Simulation summary

According to r²SCAN+rVV10, V₃Te₂Se (Pmmn) has a volume of 21 Å^3/atom.

According to r²SCAN+rVV10, PtWCl₆ (P-1) has a volume of 25 Å^3/atom.

According to r2SCAN meta-GGA, YAg3PdO4 (Pnma) has a crystal density of 7.24 g cm⁻³, a formation energy with respect to competing phases of 80 meV per atom and an energy of cohesion of 4.39 eV/atom.

At the HSE06 hybrid DFT level, Mg₆ReO₈ (Fm-3m) shows a theoretical lowest direct bandgap of 3.30 eV.